DFT results

According to r2SCAN, a (001) film of Al (about 12 Å thick, with Nb for the outermost Al) has a computed energy gap of 0.00 eV.
At the HSE06 level, La3Ga2Ge4 (001) (C2/m) (8.5 Å thick film) shows a computed energy gap of 0.00 eV.
At the HSE06 level, the (010) surface of Be2HgZnS4 (Cm) (9.2 Å film) shows a computed energy gap of 3.16 eV.
At the r2SCAN level, LaCoNiAs2 (100) (I-4m2) (4.1 Å thick film) shows a computed energy gap of 0.00 eV.
At the HSE06 level, AcBr2I (001) (Cmcm) (9.5 Å thick film) shows a computed energy gap of 4.31 eV.
At the HSE06 level, VNbO4 (I41/a) shows a computed energy gap of 2.27 eV.
At the HSE03 level, SrMgLaIn (F-43m) shows a computed energy gap of 0.00 eV.
At the HSE06 level, the (010) surface of Y2SSe2 (Immm) (5.6 Å film) shows a computed energy gap of 2.59 eV.
At the PBEsol level, FeNi5 (010) (Cmmm) (15.6 Å thick film) shows a computed energy gap of 0.00 eV.
According to PBEsol, a (10-10)-cut slab of BaSr2Au6 (thickness ≈ 7 Å, indexed as {11-20} in the underlying hexagonal cell) has a computed energy gap of 0.00 eV.
At the SG4 level, Cd4HgSe2Te3 (010) (R3m) (9.0 Å thick film) shows a computed energy gap of 1.20 eV.
According to HSE06, UBi (Fm-3m) has a computed energy gap of 0.00 eV.
According to r2SCAN, BeHg3S4 (100) (I-42m) (11.2 Å thick film) has a computed energy gap of 1.04 eV.
At the HSE06 level, the (010) surface of CsZnInP2 (C2/m) (4.2 Å film) shows a computed energy gap of 2.09 eV.
At the PBEsol level, Ba3Ag2Au2In2 (Cm) shows a computed energy gap of 0.00 eV.
According to r2SCAN, Fe4Pt (110) (I4/m) (13.8 Å thick film) has a computed energy gap of 0.00 eV.